First-principles data

compound; system; functional; remark; result
α-quartz SiO2(0001) with 9.7 geminal silanols per nm², after replacing 9.7 OH per nm² by Cl; 1.44 nm² cell; r2SCAN+rVV10; "a rebuilt layer, which a real surface needn't reach; from a provisional projection"; "initial-state average ICOHP of the back bonds to O left unbroken, for surface Si that gains 2 added Cl neighbours -8.94 eV; mean ICOHP of the intact Si–O back bonds after modification, for surface Si bonded to 2 added Cl -8.62 eV"
bare HfO₂(001) (monoclinic, rearranged, 5.7 O replaced per nm², 2 Cl added per O removed); 1.05 nm^2 surface supercell; r2SCAN+rVV10; "a rebuilt layer, which a real surface needn't reach; from a provisional projection"; "⟨ICOHP⟩ of intact Hf–O back bonds before modification (lifted surface Hf bearing 4 added Cl) -6.96 eV; mean ICOHP of unbroken Hf–O backbonds after surface modification (lifted surface Hf bound to 4 added Cl) -7.30 eV"
initially bare anatase TiO2(101), after adsorbing 0.9 HF per nm²; 1.16 nm² cell; r2SCAN+rVV10; from a provisional projection; "initial-state average ICOHP of the back bonds to O left unbroken, for surface Ti that gains 1 added F neighbours -4.78 eV; mean ICOHP of the intact Ti–O back bonds after modification, for surface Ti bonded to 1 added F -3.81 eV"
initially bare bixbyite In2O3(111), after replacing 5.1 O per nm² by 2 Cl each; 1.78 nm² cell; r2SCAN+rVV10; "a rebuilt layer, which a real surface needn't reach; from a provisional projection"; "initial-state average ICOHP of the back bonds to O left unbroken, for surface In that gains 3 added Cl neighbours -3.45 eV; mean ICOHP of the intact In–O back bonds after modification, for surface In bonded to 3 added Cl -3.51 eV"
originally pristine wurtzite-type ZnO(101̄0) surface carrying 8.9 H adatoms per nm²; 1.34 nm^2 surface supercell; r2SCAN+rVV10; from a provisional projection; "initial-state average ICOHP of the back bonds to O left unbroken, for surface Zn that gains 1 added H neighbours -2.41 eV; mean ICOHP of the intact Zn–O back bonds after modification, for surface Zn bonded to 1 added H -1.51 eV"
reorganized amorphous Al₂O₃ surface with OH termination after HF adsorption to a coverage of 5.4 nm⁻²; 1.11 nm^2 surface supercell; r2SCAN+rVV10; "a rebuilt layer, which a real surface needn't reach; from a provisional projection; one patch of a glass that a learned potential made"; "initial-state average ICOHP of the back bonds to O left unbroken, for surface Al that gains 1 added F neighbours -5.23 eV; mean ICOHP of the intact Al–O back bonds after modification, for surface Al bonded to 1 added F -5.04 eV"
rearranged form of bare β-Ga2O3(010), after replacing 2.9 O per nm² by S; 1.37 nm^2 surface supercell; r2SCAN+rVV10; from a provisional projection; "initial-state average ICOHP of the back bonds to O left unbroken, for surface Ga that gains 1 added S neighbours -4.02 eV; mean ICOHP of the intact Ga–O back bonds after modification, for surface Ga bonded to 1 added S -4.08 eV"
clean (100) surface of MgO following HBr adsorption to a coverage of 11.4 molecules/nm²; 1.41 nm^2 surface supercell; r2SCAN+rVV10; "a rebuilt layer, which a real surface needn't reach; from a provisional projection"; "⟨ICOHP⟩ of intact Mg–O back bonds before modification (lifted surface Mg bearing 3 added Br) -1.41 eV; mean ICOHP of unbroken Mg–O backbonds after surface modification (lifted surface Mg bound to 3 added Br) -1.15 eV"
rearranged OH-terminated amorphous InGaZnO₄ with 5.2 OH/nm² replaced by Br; 1.16 nm^2 surface supercell; r2SCAN+rVV10; "a rebuilt layer, which a real surface needn't reach; from a provisional projection; one patch of a glass that a learned potential made"; "initial-state average ICOHP of the back bonds to O left unbroken, for surface Ga that gains 1 added Br neighbours -5.51 eV; mean ICOHP of the intact Ga–O back bonds after modification, for surface Ga bonded to 1 added Br -5.60 eV"
pristine monoclinic ZrO₂(1̄11) slab after swapping 6.8 O atoms per nm² for 2 F atoms each; 1.33 nm^2 surface supercell; r2SCAN+rVV10; from a provisional projection; "initial-state average ICOHP of the back bonds to O left unbroken, for surface Zr that gains 1 added F neighbours -4.05 eV; mean ICOHP of the intact Zr–O back bonds after modification, for surface Zr bonded to 1 added F -4.12 eV"
pristine rutile SnO₂(110) after adsorption of 4.7 HCl/nm²; 1.29 nm^2 surface supercell; r2SCAN+rVV10; "from a provisional projection; sensitive to the slab's thickness"; "initial-state average ICOHP of the back bonds to O left unbroken, for surface Sn that gains 1 added Cl neighbours -5.00 eV; mean ICOHP of the intact Sn–O back bonds after modification, for surface Sn bonded to 1 added Cl -4.49 eV"